With PET-MAD-S 1.6+D3(BJ) (machine-learned potential), we obtain for trigonal PoAsBr in P3m1 an enthalpy of formation of -0.28 eV/atom.
Calculations on trigonal hafnium zirconium indium carbide (Hf3ZrIn2C2) in P-3m1 with optB88-vdW (remark: doubtful: it includes the strain energy of another functional's geometry) yield an enthalpy of formation of -0.77 eV/atom.
With SOGGA, we obtain for tetragonal strontium manganese niobium oxide (Sr2MnNbO6) in I4/m (remark: doubtful: it relaxed to a cell whose proportions differ from the given one's by over 8%) an enthalpy of formation of -2.72 eV/atom.
In experiments on AgInSe2 (I-42d), the formation enthalpy is -241.8 kJ/mol. Calculations on rhombohedral silver indium selenide (AgInSe2) in R-3m with mBEEF yield an enthalpy of formation of -0.33 eV/atom.
Calculations on tetragonal manganese iron lead silicide (Mn4Fe2PbSi) in P-4m2 with SevenNet-l3i5 (machine-learned potential) (remark: doubtful: it relaxed to a cell whose proportions differ from the given one's by over 8%) yield an enthalpy of formation of 0.05 eV/atom.
Calculations on rhombohedral ruthenium cobalt nickel silicide (RuCoNi2Si8) in R-3m with PBEsol yield an enthalpy of formation of -0.48 eV/atom.
Calculations on tetragonal Co-Pt-Al compound Co4PtAl3 in P4mm with HSE06 (remark: doubtful: it includes the strain energy of another functional's geometry) yield an enthalpy of formation of -0.46 eV/atom.
With WC, we obtain for TaNbCr2Mo2 in Imm2 (remark: doubtful: it includes the strain energy of another functional's geometry) an enthalpy of formation of 0.05 eV/atom.
With PET-OMat-S (machine-learned potential), we obtain for tetragonal Nb-W-Mo compound NbW5Mo2 in P42/mmc an enthalpy of formation of -0.03 eV/atom.
With MS2, we obtain for CuAlSnSe4 in Imma an enthalpy of formation of -0.54 eV/atom.
With rev-vdW-DF2, we obtain for Hf3S2Te4 in P3m1 an enthalpy of formation of -1.11 eV/atom.
With HSE06, we obtain for monoclinic MoWPAs3 in Cm an enthalpy of formation of -0.29 eV/atom.
With r2SCAN, we obtain for trigonal barium calcium mercury arsenide (BaCaHg2As2) in P-3m1 an enthalpy of formation of -0.72 eV/atom.
With PBEsol, we obtain for BaPdSb in P63/mmc an enthalpy of formation of -0.90 eV/atom.
In the lab, USi2 (phase not stated) shows a formation enthalpy of -31 kcal/mol (298 K). With PBEsol, we obtain for hexagonal uranium silicide (USi2) in P6/mmm (remark: doubtful: the cell's symmetry or starting geometry may have kept it from a lower structure) an enthalpy of formation of -0.25 eV/atom.
Calculations on cubic Mg-Ru-Ir-Sn compound MgRuIrSn in F-43m with RPA@PBEsol (remark: doubtful: it includes the strain energy of another functional's geometry) yield an enthalpy of formation of -0.34 eV/atom.
Calculations on tetragonal CuAg2PTe4 in I-4 with optB86b-vdW (remark: doubtful: it includes the strain energy of another functional's geometry) yield an enthalpy of formation of 0.08 eV/atom.
Calculations on tetragonal Sc-Pd-Zn compound Sc5PdZn4 in P4/mmm with r2SCAN yield an enthalpy of formation of -0.53 eV/atom.
With optPBE-vdW, we obtain for In4NP2As in P3m1 an enthalpy of formation of -0.02 eV/atom.
Calculations on monoclinic ZrHfSiGe in P21/m with r2SCAN yield an enthalpy of formation of -0.85 eV/atom.
With rev-vdW-DF2, we obtain for trigonal HfW2S2Se4 in P3m1 an enthalpy of formation of -0.79 eV/atom.
With LDA, we obtain for tetragonal silver cadmium tin telluride (Ag2CdSnTe4) in I-42m (remark: doubtful: it includes the strain energy of another functional's geometry) an enthalpy of formation of -0.06 eV/atom.
With LDA, we obtain for trigonal Sn4S5Te3 in P3m1 (remark: doubtful: it includes the strain energy of another functional's geometry) an enthalpy of formation of -0.31 eV/atom.
With PBEsol, we obtain for orthorhombic Ti-Co-Ni compound TiCo3Ni5 in Imm2 an enthalpy of formation of -0.14 eV/atom.